We ran r2SCAN+rVV10 on an unsupported 10-cation-layer ZrO₂ (110) slab cleaved from the monoclinic P21/c phase (no adsorbates) (remark: not checked against measurements) and found that its mean bond length of O bound to 2 cations (at the surface) is 1.99 Å, its mean Bader charge of O bound to 2 cations (at the surface) is -1.25 e, its mean bond length of O bound to 3 cations (at the surface) is 2.12 Å and its mean Bader charge of O bound to 3 cations (at the surface) is -1.32 e. We ran r2SCAN + Kubo-Greenwood on PBEsol geometries on randomly distributed Hf vacancies in cubic HfN (space group Fm3̄m, #225) (concentration 24% on the hafnium sublattice, 12.0 per 100 sites overall, frozen ions, orientationally averaged) (remark: not checked against measurements; over 15% unsure, as the sampled cells differ; the cells have too few levels near the Fermi level for a sure extrapolation; the true value may be far higher, owing to localization; it may even be an insulator) and found that its residual resistivity is 1940 μΩ cm and its residual resistivity per defect concentration is 160 μΩ cm per % of sites. We ran a collision-limit estimate on ωB97M(2)//PBE0-D3(BJ) on the gas-phase reaction Al(NHtBu)3 → Al(NHtBu)2 + NHtBu (remark: not checked against measurements) and found that its log10 of an upper bound on the high-pressure rate constant in s⁻¹ (200 °C) is -24.5, its log10 of an upper bound on the high-pressure rate constant in s⁻¹ (300 °C) is -16.5 and its log10 of an upper bound on the high-pressure rate constant in s⁻¹ (400 °C) is -10.8. We ran binary-encounter-Bethe (BEB) theory on Hartree-Fock orbitals with an ωB97M-V threshold on gaseous SiCl2BrI (name: bromodichloroiodosilane) (remark: not checked against measurements) and found that its total electron-impact ionization cross section at 100 eV is 16.1 Å², its total electron-impact ionization cross section at 200 eV is 12.1 Å², its total electron-impact ionization cross section at 500 eV is 6.79 Å² and its total electron-impact ionization cross section at 1000 eV is 4.04 Å². When the first transition state in the aqueous oxidation of the Ge-Si bond of Ge(OSiH3)2(SiH3)-SiH3 (a cluster model of SiGe under its native oxide) by HO2⁻ (3 further explicit waters, etchant at 1 mol/L, multistep oxidation; at this point: Si-O forms) is calculated with ωB97M-V/SMD//B3LYP-D4, the Ge-Si Wiberg bond order (bond to the leaving group) is 0.93, the intrinsic atomic orbital charge on the central Ge is 0.81 e and the intrinsic atomic orbital charge on the leaving Si is 0.48 e. When an ordered monolayer of the thiol C4H10S (R-SH → RS* + ½ H2, R = butyl) on clean Cu(111) single-crystal surface (5.21 molecules per square nanometre, with 2 in the computational cell) is calculated with optB88-vdW on rev-vdW-DF2 geometries (remark: this kind of calculation missed its lab check; without the metal adatoms that real thiolates bind; such changes were mostly too negative; noisy by about 0.05 eV), the change in work function on coating is -1.40 eV. We ran r2SCAN+rVV10 on La-Mo co-doped m-HfO₂ (P21/c), 6.25 cat% La and 3.12 cat% Mo (zero pressure, one Hf₂₉La₂MoO₆₄ SQS) and found that its density is 9.766 g/cm³ and its effective polar phonon frequency is 328 cm-1. We ran scalar-relativistic LDA on an isolated pair of neutral Ba and Au atoms (lowest electronic state found, head-on collision, by centre-of-mass energy) (remark: not checked against measurements) and found that its distance of closest approach (at 1 eV) is 2.014 Å, its distance of closest approach (at 3 eV) is 1.931 Å, its distance of closest approach (at 10 eV) is 1.759 Å, its distance of closest approach (at 30 eV) is 1.539 Å, its distance of closest approach (at 100 eV) is 1.272 Å and its distance of closest approach (at 300 eV) is 1.031 Å. We ran BEEF-vdW on rescaled rev-vdW-DF2 geometries on Al incorporated at one Si lattice site in the surface plane of CoSi(100) with mixed Co–Si termination (remark: the same calculation in rev-vdW-DF2 missed its lab check on pure metals) and found that its segregation energy (from the like site 4.4 Å deep, negative if this site is favored) is 0.15 eV. When a Cl atom (bonded to Al) of intact adsorbed AlCl3 on InGaZnO₄ (amorphous, bare surface) (areal coverage of 0.86 per square nanometer) is calculated with PBEsol ΔSCF on r2SCAN+rVV10 geometries (remark: not checked against measurements; one small patch, and a learned potential made the glass), the core-level Cl 2p3/2 binding-energy shift (relative to Cl bonded to Al in gaseous AlCl3) is -2.17 eV. We ran transition-state theory on optB88-vdW//r2SCAN+rVV10 on MoCl5 adsorbed on a full inhibitor layer of aniline (bound by aniline → C6H6N* + H*; 1.4 per nm²), less one molecule per cell, on dried a-SiO₂ with strained, exposed Si sites and 1.4 free OH/nm² (1.45 nm² supercell, gas pressure 10 Pa) (remark: not checked against measurements; one patch of a glass that a learned potential made; the slab has a lower form; with estimated vibrations) and found that its log10 of the equilibrium fractional coverage by the intact molecule, ignoring reactions (400 °C) is -6.8. When an O vacancy (3.9 Å into the amorphous Al2O3 from the electrode's outer plane; nearest its centre are Al at 2.2 Å, Al at 2.2 Å and O at 2.3 Å) in a stack of TiN(001)/amorphous Al₂O₃/TiN(001) with an excess of 5.2 O atoms nm⁻² is calculated with PBEsol on r2SCAN geometries (remark: atoms' shifts narrowly missed their lab check; one small model of the interface; the stack has a lower, rebuilt form), the initial-state O 1s binding-energy shift caused by the defect (one atom 2.7 Å from the defect's centre, the higher in value of 2 sorts there) is 0.62 eV, the initial-state O 1s binding-energy shift caused by the defect (one atom 2.8 Å from the defect's centre) is 0.51 eV, the initial-state O 1s binding-energy shift caused by the defect (mean over 2 atoms 2.9 Å from the defect's centre) is 0.33 eV, the initial-state O 1s binding-energy shift caused by the defect (one atom 3.2 Å from the defect's centre) is -0.01 eV, the initial-state O 1s binding-energy shift caused by the defect (one atom 3.3 Å from the defect's centre, the lower in value of 2 sorts there) is -0.02 eV and the initial-state O 1s binding-energy shift caused by the defect (one atom 3.3 Å from the defect's centre, the higher in value of 2 sorts there) is 0.26 eV. We ran GGA-PBEsol on polar orthorhombic Hf₀.₅Zr₀.₅O₂ (space group 29) with a cation-site Ti fraction of 12.5% (stress-free, one Hf₁₄Zr₁₄Ti₄O₆₄ SQS, monodomain, 1 = long axis, 3 = polarization direction with fluorite as the nonpolar reference) (remark: not checked against measurements; uncertain, as one strain is very soft; functionals disagree widely) and found that its piezoelectric constant d33 is -3.2 pm/V. When initially bare InP(110), after adsorbing 10.9 Cl per nm² (1.47 nm² cell) is calculated with r2SCAN+rVV10 (remark: a rebuilt layer, which a real surface needn't reach), the mean Bader charge before the modification (surface In bonded to 1 Cl of the added atoms) is 0.93 e, the mean Bader charge after the modification (surface In bonded to 1 Cl of the added atoms) is 1.06 e, the mean length of the intact back bonds to P before the modification (surface In bonded to 1 Cl of the added atoms) is 2.563 Å and the mean length of the intact back bonds to P after the modification (surface In bonded to 1 Cl of the added atoms) is 2.530 Å. We ran r2SCAN+rVV10 on a t-Hf₀.₅Zr₀.₅O₂ (101) slab in vacuum (P42/nmc, 5 cation layers) (indices for lattice parameters 3.6, 3.6 and 5.2 Å, cation planes alternately Hf and Zr, ε_biaxial = +3%, pristine surfaces) (remark: this method missed its lab check; it may have no barrier to the lower form; only metastable) and found that its change from the bulk in the spacing between cation layers 1 and 2 (counted from the polarization's positive face) is -1.1 %, its change from the bulk in the spacing between cation layers 2 and 3 (counted from the polarization's positive face) is 0.2 %, its change from the bulk in the spacing between cation layers 3 and 4 (counted from the polarization's positive face) is 0.4 % and its change from the bulk in the spacing between cation layers 4 and 5 (counted from the polarization's positive face) is -0.9 %. When rutile-phase TiO₂ doped substitutionally with 2 Y in place of Ti and interstitially with 2 Li per 8 formula units (lowest arrangement found, stress-free, space group Ima2, the ideal rutile cell's axes a ≤ b) is calculated with r2SCAN+rVV10 (remark: not checked against measurements), the lattice constant a is 4.834 Å, the lattice constant b is 4.834 Å, the lattice constant c is 3.118 Å, the volume per formula unit is 36.27 Å³ and the largest deviation of a cell angle from 90° is 5.3 degrees. We ran transition-state theory on rev-vdW-DF2//r2SCAN+rVV10 on the reaction C4H12NOSi* + H* → C4H13NOSi at a full inhibitor layer of bis(dimethylamino)dimethylsilane (bound by SiMe2(NMe2)2 + H* → SiC4H12N* + C2H7N; 3.1 per nm²) on amorphous Ta2O5 with 4.7 OH per nm² (1.27 nm² cell) (remark: r2SCAN+rVV10 missed its lab check on layers' densities and losses; one patch of a glass that a learned potential made; the loss may only thin the layer; the slab has a lower form) and found that its log10 of the net rate per site in s⁻¹, ignoring competing reactions (150 °C) is -0.8, its log10 of the net rate per site in s⁻¹, ignoring competing reactions (250 °C) is 3.2, its log10 of the net rate per site in s⁻¹, ignoring competing reactions (350 °C) is 6.0 and its log10 of the net rate per site in s⁻¹, ignoring competing reactions (450 °C) is 8.0. When CH₃OH(ads) → CH₃(ads) + OH(ads) on Si-terminated t-MoSi₂(112) is calculated with harmonic transition-state theory on RPBE//rev-vdW-DF2, the log10 of the forward rate constant in s⁻¹ (200 °C) is 6.8, the log10 of the forward rate constant in s⁻¹ (300 °C) is 8.2, the log10 of the forward rate constant in s⁻¹ (400 °C) is 9.1, the log10 of the backward rate constant in s⁻¹ (300 °C, per site at unit coverages) is -12.7 and the log10 of the reaction probability per collision from the gas (300 °C) is -6.8. When the gas-phase reaction Ru(tmm)(CO)2 + C6H5OH → RuH(OC6H5)(tmm)(CO)2 (second reactant: a molecular model of a phenolic hydroxyl; surface modeled: an oxidised carbon mask, or a resist; tmm: trimethylenemethane) is calculated with r2SCAN-D4//ωB97X-D3(BJ) (remark: not checked against measurements), the activation enthalpy at 298 K (from separated reactants, triplet path) is 183.3 kJ/mol. When Rh substituting for In (RhIn) in zinc-blende InAs is calculated with HSE06, the distance from the Rh atom to its nearest neighbour, As (charge +1) is 2.40 Å, the displacement of the Rh atom from the lattice site (charge +1) is 0.01 Å, the distance from the Rh atom to its nearest neighbour, As (charge 0) is 2.39 Å and the displacement of the Rh atom from the lattice site (charge 0) is 0.20 Å. When a C atom (bonded to O and Mo; one of 5 alike) of intact adsorbed Mo(CO)6 on Mo(110), with half a layer of O in threefold hollows (2×1) (coverage 0.89 per nm²) is calculated with r2SCAN+rVV10 (remark: at best metastable, as a reacted form is lower), the bond length C-O is 1.14 Å, the bond length C-Mo is 2.07 Å and the height above the adsorbate-free surface's top heavy atom is 2.5 Å. We ran B2GP-PLYP-D3(BJ)//ωB97X-D3(BJ) on the gas-phase dissociation YMe → Y + CH3 (remark: not checked against measurements; an atom's spin-orbit lowering may be too small) and found that its bond dissociation energy at 0 K is 2.85 eV. We ran r2SCAN+rVV10 on the ClF₃/m-HfO₂(1̄11) adsorption system, fluorinated surface with 18.3 fluorine atoms/nm² (undissociated, 0.76 molecules/nm²) (remark: not checked against measurements; partly dissociated, with a bond stretched by over 18%; the surface is metastable, as it has a lower form; a bond of the surface opens) and found that its adsorption energy (negative if bound) is -1.02 eV. When rutile-phase TiO₂ doped substitutionally with 2 Al in place of Ti and interstitially with 2 Li per 8 formula units (most stable ordering identified (C2), optimized at zero stress, undistorted rutile axes labeled so that a ≤ b) is calculated with r2SCAN+rVV10 (remark: not checked against measurements; undoped rutile TiO2 comes out much too soft; includes local shifts around the defects), the mean polar displacement of Ti along a is 0.000 Å, the mean polar displacement of Ti along b is 0.000 Å, the mean polar displacement of Ti along c is 0.023 Å and the ionic polarization from formal charges is 0.7 μC/cm².